Simulation summary

formula; case; functional; remark; transition level ε(0/+) measured down from the CBM [eV]; transition level ε(0/+) measured from the VBM [eV]
N_O in amorphous In-Ga-Zn-O (In:Ga:Zn = 2:1:1); O site originally coordinated by two Zn at 1.99 and 2.02 Å and two In at 2.15 and 2.17 Å; r²SCAN; "a learned potential made the glass; not checked against measurements, and a related check on crystals missed; a single hole may be bound too weakly; one site in one model; the holes would rather be in the valence band"; 1.41; -0.15